First-principles data

With transition-state theory on optB88-vdW//r2SCAN+rVV10, we obtain for the reaction N-H* + MoO2Cl2 → N-MoO2Cl* + HCl at a full inhibitor layer of benzotriazole (bound by benzotriazole + NH2* → C6H4N3* + NH3; 3.4 per nm²), less one molecule per cell, on a-Si3N4 surface bearing 4.3 NH2 groups and 4.3 NH groups per nm² (supercell area 1.16 nm², p_gas = 10 Pa) (remark: not checked against measurements; its edge-sharing tetrahedra may be unusually reactive; one patch of a glass that a learned potential made; the slab has a lower form; with estimated vibrations) a log10(k/s⁻¹) from the adsorbed state at 400 °C of 1.8. With transition-state theory on ωB97M-V//r2SCAN+rVV10, we obtain for the reaction O-[C3H9Si]* + Hf(NMe2)4 → O-Hf(NMe2)3* + [C3H9Si]NMe2 (Hf(NMe2)4 = tetrakis(dimethylamido)hafnium) at a full inhibitor layer of methoxytrimethylsilane (bound by SiMe3(OMe) + H* → SiC3H9* + CH4O; 2.5 per nm²), less one molecule per cell, on amorphous HfO2 film surface with an areal OH density of 6.7/nm² (supercell area 1.19 nm², p_gas = 10 Pa) (remark: not checked against measurements; one patch of a glass that a learned potential made; with estimated vibrations) a log10(k/s⁻¹) from the adsorbed state at 250 °C of -5.8. With transition-state theory on optB88-vdW//r2SCAN+rVV10, we obtain for the reaction O-[C3H9Si]* + HfCp2Me2 → O-Hf(C5H5)2Me* + [C3H9Si]Me (HfCp2Me2 = bis(cyclopentadienyl)dimethylhafnium) at a full inhibitor layer of (dimethylamino)trimethylsilane (bound by SiMe3(NMe2) + H* → SiC3H9* + C2H7N; 2.8 per nm²) on amorphous SiO2 film surface with an areal OH density of 4.1/nm² (supercell area 1.45 nm², p_gas = 10 Pa) (remark: not checked against measurements; a higher saddle may lie on the way; from a constrained structure, not a true saddle; one patch of a glass that a learned potential made; the slab has a lower form; with estimated vibrations) a log10(k/s⁻¹) from the adsorbed state at 250 °C of -16.6. Calculations on the reaction Mo(CO)6 → Mo(CO)5* + CO* at a full inhibitor layer of 2,2,6,6-tetramethyl-3,5-heptanedione (enol) (bound by Hthd → C11H19O2* + ½ H2; 1.3 per nm²), less one molecule per cell, on bare Mo(110) (1.54 nm² cell, gas at 10 Pa) with transition-state theory on rev-vdW-DF2//r2SCAN+rVV10 (remark: not checked against measurements; from a constrained structure, not a true saddle; with estimated vibrations) yield a log10(k/s⁻¹) from the adsorbed state at 250 °C of 12.2.